Calculated properties

formula	system	method	remark	infrared intensity per cell of a single line as high as the gain peak [km/mol]
(001) face of silicon (2×1 structure, rest of the surface covered with H)	gain peak (mostly the antisymmetric stretch of H bonded to two Si) in the infrared difference spectrum (after less before, reacting groups only, field normal to the surface, 20 cm-1 line width) of the step Cl* + H* → HCl(g) (with both atoms from the first of two neighbouring top atoms that aren't dimerised (SiH-Cl and SiH-H); each site atom also has an outer H), cell area 2.4 nm²	r2SCAN+rVV10	not checked against measurements; the product may have lower forms	7.1
uncovered (110) face of molybdenum	gain peak (mostly the antisymmetric C-H stretch of CH3 bonded to N) in the infrared difference spectrum (after less before, reacting groups only, field normal to the surface, 20 cm-1 line width) of the step NMe2* → MeN=CH2* + H* (earlier: NMe2 is adsorbed alone), cell area 1.1 nm²	r2SCAN+rVV10	not checked against measurements; the product may have lower forms	4.4
α-cristobalite SiO<sub>2</sub>(101) surface with 4.9 single silanol groups per nm²	gain peak (mostly the C-O stretch of CO bonded to Ru; the lower in wavenumber of 2 such) in the infrared difference spectrum (after less before, reacting groups only, field normal to the surface, 20 cm-1 line width) of the step Ru(chd)(CO)3 → Ru(chd)(CO)2* + CO (chd = 1,3-cyclohexadiene), cell area 1.6 nm²	r2SCAN+rVV10	not checked against measurements; the product may have lower forms	7.7
uncovered (0001) face of ruthenium	gain peak (mostly the umbrella of CH3 bonded to Al) in the infrared difference spectrum (after less before, reacting groups only, field normal to the surface, 20 cm-1 line width) of the step AlMe3 → AlMe2* + Me*, cell area 1.0 nm²	r2SCAN+rVV10	not checked against measurements; the product may have lower forms	9.9
hydrogen-terminated Ge(001) 2×1 surface	gain peak (mostly the Ge-H stretch of GeH bonded to two Ge) in the infrared difference spectrum (after less before, reacting groups only, field normal to the surface, 20 cm-1 line width) of the step H* + H* → H2(g) (with both atoms from the first of two neighbouring top atoms that aren't dimerised (GeH-H and GeH-H); each site atom also has an outer H), cell area 2.6 nm²	r2SCAN+rVV10	not checked against measurements; the product may have lower forms	9.8
amorphous InGaZnO4 with 6.9 OH per nm²	gain peak (mostly the antisymmetric C-H stretch of CH3 bonded to Al) in the infrared difference spectrum (after less before, reacting groups only, field normal to the surface, 20 cm-1 line width) of the step O-H* + AlMe3 → O-AlMe2* + CH4, 1.2 nm² cell	r2SCAN+rVV10	not checked against measurements; one small patch, and a learned potential made the glass; the product may have lower forms	21
uncovered (111) face of rhodium	gain peak (mostly the C-H stretch of CH3 bonded to two Rh; the lower in wavenumber of 2 such) in the infrared difference spectrum (after less before, reacting groups only, field normal to the surface, 20 cm-1 line width) of the step AlMe3 → AlMe2* + Me*, cell area 1.0 nm²	r2SCAN+rVV10	not checked against measurements; the product may have lower forms	1.0
4H-SiC(0001) slab with one H adsorbed on every first-layer Si atom	gain peak (mostly the antisymmetric deformation of CH3 bonded to N; the higher in wavenumber of 2 such) in the infrared difference spectrum (after less before, reacting groups only, field normal to the surface, 20 cm-1 line width) of the step Si-H* + Hf(NMe2)4 → Si-Hf(NMe2)3* + HNMe2, cell area 1.0 nm²	r2SCAN+rVV10	not checked against measurements; the product may have lower forms	1.3
bare Ir(111)	gain peak (mostly the antisymmetric deformation of CH3 bonded to C) in the infrared difference spectrum (after less before, reacting groups only, field normal to the surface, 20 cm-1 line width) of the step ZnEt* → Zn* + Et* (earlier: ZnEt2 dissociates at its bond to Et), 1.0 nm² cell	r2SCAN+rVV10	not checked against measurements; noisy force constants; the product may have lower forms	1.6
bare GaN(10-10)	gain peak (mostly the symmetric C-H stretch of CH3 bonded to N; the higher in wavenumber of 2 such) in the infrared difference spectrum (after less before, reacting groups only, field normal to the surface, 20 cm-1 line width) of the step Hf(NMe2)4 → Hf(NMe2)3* + NMe2*, 1.0 nm² cell	r2SCAN+rVV10	not checked against measurements; the product may have lower forms	50